{"formula": "BaHg3Sr2", "sg": "P-3m1, trigonal", "xc": "revPBE", "remark": "doubtful: it includes the strain energy of another functional's geometry", "E_f [eV/atom]": -0.50}
{"formula": "Al2NAs", "sg": "P3m1", "xc": "r2SCAN", "electronic density of states near the Fermi level (within about 0.4 eV) [states/eV per atom]": 0.072}
{"formula": "Nb2WCrN2", "sg": "P4mm", "xc": "PET-OMat-S (machine-learned potential)", "cell volume per atom [Å³ per atom]": 12.0}
{"formula": "BCSc", "sg": "P63/mmc, hexagonal", "case": "(11-20) face, 8.7 Å slab", "xc": "LDA", "electronic density of states near the Fermi level (within about 0.2 eV) [states/eV per atom]": 0.404}
{"formula": "Ba3N", "sg": "P-31m, trigonal", "case": "neutral vacant N site, in the barium-rich limit, using a cell of 24 atoms", "xc": "AM05", "remark": "doubtful: it includes the strain energy of another functional's geometry", "formation enthalpy [eV]": 1.10}
{"formula": "PbMgSe2", "sg": "R-3m", "xc": "SCAN", "remark": "doubtful: it includes the strain energy of another functional's geometry", "E_f [eV/atom]": -0.97}
{"formula": "GdLaO3", "sg": "P3m1", "xc": "PBEsol", "largest single-site spin moment (m_max) [μ_B]": 6.779}
{"formula": "delafossite AgInO2", "sg": "R-3m", "case": "(11-20) surface, 4.9 Å film", "xc": "vdW-DF-cx", "conduction band minimum below the vacuum level [eV]": 4.42}
{"formula": "SSeTi", "sg": "P-3m1, trigonal", "case": "neutral vacant Se site, supercell size: 24 atoms", "xc": "PBE+D3(BJ)", "remark": "doubtful", "electronic density of states near the Fermi level (within about 0.4 eV) [states/eV per atom]": 0.429}
{"formula": "Ga3InS3Se", "sg": "P3m1, trigonal", "case": "I substitutional on Se, 1 out of 4", "xc": "r²SCAN+D4", "largest single-site spin moment (m_max) [μ_B]": 0.087}
{"formula": "wurtzite MgTe", "case": "(11-20) face, 9.2 Å slab", "xc": "r2SCAN", "average nearest-neighbour interatomic distance [Å]": 2.740, "film thickness (nucleus to nucleus) [Å]": 7.242, "shortest nearest-neighbor distance [Å]": 2.716}
{"formula": "beta-O7Si2Y2", "sg": "C2/m, monoclinic", "case": "(110) face, 16.1 Å slab", "xc": "LDA", "ionization potential (IP) [eV]": 6.51}
{"formula": "BiFeGaMn", "sg": "Pmn21, orthorhombic", "case": "(100) face, 4.1 Å slab", "xc": "MACE-MPA-0 (machine-learned potential)", "γ_surf [J m-2]": 0.66}
{"formula": "B4IrMn", "sg": "Pmm2, orthorhombic", "xc": "PBE", "lowest optical-branch frequency at the BZ center (negative for an imaginary mode) [cm^-1]": 138.6}
{"formula": "B2 AgLi", "case": "(110) face, 8.9 Å slab", "xc": "r²SCAN+D3(BJ)", "γ_surf [J m-2]": 0.97}
{"formula": "CHf2S", "sg": "R-3m, rhombohedral", "case": "neutral vacant S site, 28-atom supercell, elemental reference states", "xc": "LDA", "remark": "doubtful: it includes the strain energy of another functional's geometry", "formation enthalpy [eV]": 4.11}